First-principles data

RuInO4 in P21/c by DFT (r2SCAN) → density of electronic states g(E) within roughly 0.4 eV on either side of the Fermi level 0.216 states/eV per atom, DOS spin polarization near EF 49.82 %, maximum local spin moment 1.944 Bohr magnetons